DFT results

* Ru2VTa (110) in P4/mmm, tetragonal, 8.3 Å thick film: PET-OMat-S (machine-learned potential) γ_surf 2.6 J m⁻²
* wurtzite CdTe (11-20), 11.5 Å thick film: DFT-LDA (remark: doubtful: it includes the strain energy of another functional's geometry) γ_surf 0.3 J m⁻²
* α-quartz SiO2 (0001) in P3_221, trigonal, 5.5 Å thick film: MACE-MPA-0+D3(BJ) (machine-learned potential) γ_surf 2.4 J m⁻²; vs expt.: SiO2 (quartz, P3121): mean surface energy 0.78 J/m² (powder)
* AlGaY2N4 (010) in Cm, monoclinic, 5.2 Å thick film: DFT (r2SCAN) (remark: doubtful: it includes the strain energy of another functional's geometry) γ_surf 1.1 J m⁻²
* orthorhombic MnP (001), 11.7 Å thick film: SevenNet-0 (machine-learned potential) γ_surf 1.6 J m⁻²
* Al6C3SeS2 (10-10) in P31m, trigonal, 5.2 Å thick film: DFT (PBEsol) γ_surf 1.3 J m⁻²
* CdBiS2Cl in Pnma, (001) surface, 18.8 Å film: DFT (PBEsol) γ_surf 0.5 J m⁻²
* β-AlCo (110), 8.1 Å thick film: PET-MAD-S 1.6 (machine-learned potential) γ_surf 2.4 J m⁻²
* PtNiCuAl2 in P3m1, (11-20) surface, 8.1 Å film: revPBE (remark: doubtful: it includes the strain energy of another functional's geometry) γ_surf 1.3 J m⁻²
* TiMg in Pm-3m, (110) surface, 14.1 Å film: DFT (PBE) (remark: doubtful: it includes the strain energy of another functional's geometry) γ_surf 1.2 J m⁻²
* ZrTiGe2Si2 in C2, (100) surface, 8.7 Å film: DFT (PBEsol) γ_surf 1.7 J m⁻²
* Si2N2O (110) in Cmc2_1, orthorhombic, 4.7 Å thick film: PBE+D3(BJ) (remark: doubtful: it includes the strain energy of another functional's geometry) γ_surf 2.0 J m⁻²